DFT (r2SCAN) run on Ta₂Pd intermetallic [P4/nmm] finished: imaginary part of the interband dielectric function at 0.5 eV = 43, imaginary part of the interband dielectric function at 0.75 eV = 37, imaginary part of the interband dielectric function at 1 eV = 34, imaginary part of the interband dielectric function at 1.25 eV = 23, imaginary part of the interband dielectric function at 1.5 eV = 27, imaginary part of the interband dielectric function at 2 eV = 26
DFT (r2SCAN) run on CaMg₉Ga₃ intermetallic [C2/m] finished: imaginary part of the interband dielectric function at 3 eV = 7.3, imaginary part of the interband dielectric function at 5 eV = 1.9
DFT (r2SCAN) run on tantalum gallium carbide (Ta₅Ga₂C₃) [R-3m] finished: imaginary part of the interband dielectric function at 0.5 eV = 41, imaginary part of the interband dielectric function at 0.75 eV = 34, imaginary part of the interband dielectric function at 1 eV = 36, imaginary part of the interband dielectric function at 1.25 eV = 24, imaginary part of the interband dielectric function at 1.5 eV = 26, imaginary part of the interband dielectric function at 2 eV = 28
DFT (r2SCAN) run on Cu₂Ag₅ intermetallic [I4/mmm] finished: imaginary part of the interband dielectric function at 0.5 eV = 14, imaginary part of the interband dielectric function at 0.75 eV = 8.7, imaginary part of the interband dielectric function at 1 eV = 5.1, imaginary part of the interband dielectric function at 1.25 eV = 1.9, imaginary part of the interband dielectric function at 1.5 eV = 1.1, imaginary part of the interband dielectric function at 2 eV = 2.1
DFT (r2SCAN) run on Mg₆IrGa₂ intermetallic [P-62m] finished: imaginary part of the interband dielectric function at 3 eV = 14, imaginary part of the interband dielectric function at 5 eV = 3.1
DFT (r2SCAN) run on Cu3 Se1 Te2 [Imm2] finished: imaginary part of the interband dielectric function at 3 eV = 1.7, imaginary part of the interband dielectric function at 5 eV = 8.2
DFT (r2SCAN) run on Ag2 Au2 In1 Mg1 Sc2 [P-4m2] finished: imaginary part of the interband dielectric function at 0.5 eV = 53, imaginary part of the interband dielectric function at 0.75 eV = 43, imaginary part of the interband dielectric function at 1 eV = 40, imaginary part of the interband dielectric function at 1.25 eV = 25, imaginary part of the interband dielectric function at 1.5 eV = 17, imaginary part of the interband dielectric function at 2 eV = 9.7
DFT (r2SCAN) run on gold germanide (Au₂Ge₃) [P6₃/mmc] finished: imaginary part of the interband dielectric function at 3 eV = 9.3, imaginary part of the interband dielectric function at 5 eV = 6.5
DFT (r2SCAN) run on TiCoPtAl intermetallic [F-43m] finished: imaginary part of the interband dielectric function at 0.5 eV = 0.08, imaginary part of the interband dielectric function at 0.75 eV = 1.3, imaginary part of the interband dielectric function at 1 eV = 17, imaginary part of the interband dielectric function at 1.25 eV = 28, imaginary part of the interband dielectric function at 1.5 eV = 14, imaginary part of the interband dielectric function at 2 eV = 18
DFT (r2SCAN) run on PuSe2 [P4/nmm] finished: imaginary part of the interband dielectric function at 0.5 eV = 23, imaginary part of the interband dielectric function at 0.75 eV = 11, imaginary part of the interband dielectric function at 1 eV = 11, imaginary part of the interband dielectric function at 1.25 eV = 10, imaginary part of the interband dielectric function at 1.5 eV = 8.3, imaginary part of the interband dielectric function at 2 eV = 4.6
DFT (r2SCAN) run on lanthanum yttrium scandium oxide (LaY₂ScO) [P4/mmm] finished: imaginary part of the interband dielectric function at 3 eV = 8.4, imaginary part of the interband dielectric function at 5 eV = 4.1
DFT (r2SCAN) run on Mg₂VNi₉ intermetallic [P4/mmm] finished: imaginary part of the interband dielectric function at 3 eV = 12, imaginary part of the interband dielectric function at 5 eV = 6.1
DFT (r2SCAN) run on Y3Ag5Zn6 [Immm] finished: imaginary part of the interband dielectric function at 3 eV = 6.9, imaginary part of the interband dielectric function at 5 eV = 7.4
DFT (r2SCAN) run on ZrRuAl intermetallic [Pnma] finished: imaginary part of the interband dielectric function at 3 eV = 17, imaginary part of the interband dielectric function at 5 eV = 8.6
DFT (r2SCAN) run on zirconium silicide (Zr₅Si) [Cmmm] finished: imaginary part of the interband dielectric function at 0.5 eV = 70, imaginary part of the interband dielectric function at 0.75 eV = 53, imaginary part of the interband dielectric function at 1 eV = 40, imaginary part of the interband dielectric function at 1.25 eV = 34, imaginary part of the interband dielectric function at 1.5 eV = 30, imaginary part of the interband dielectric function at 2 eV = 25
DFT (r2SCAN) run on hafnium zirconium antimonide (Hf₃Zr₂Sb₂) [C2/m] finished: imaginary part of the interband dielectric function at 0.5 eV = 62, imaginary part of the interband dielectric function at 0.75 eV = 36, imaginary part of the interband dielectric function at 1 eV = 27, imaginary part of the interband dielectric function at 1.25 eV = 24, imaginary part of the interband dielectric function at 1.5 eV = 23, imaginary part of the interband dielectric function at 2 eV = 19